{"compound": "rutile-based superlattice of TiO2 and SiO2 layered parallel to the (101) plane", "system": "periodic 2/2 stack of cation planes, vanishing stress tensor, sp. gr. P21/c", "method": "GGA-PBEsol", "remark": "not checked against measurements", "frequency of the lowest optical mode at Γ in the 48-atom cell without LO-TO splitting [1/cm]": 107, "Gamma-point frequency of the top optical branch (48-atom cell, nonanalytic term omitted) [1/cm]": 872}
{"compound": "Cl on N's site in a stack of amorphous HfO2 between TiN(001) electrodes with 5.2 more O per nm²", "system": "in the electrode's outer plane at interface 1, at a site bonded to 1 Hf + 5 Ti, 8.6×10¹³ per cm²", "method": "r²SCAN", "remark": "one site in one model; includes another atom's leaving its site", "shortest bond distance from the Cl atom, to a neighboring Ti [angstrom]": 2.4, "q_B(Cl), the net Bader charge [e]": -0.75}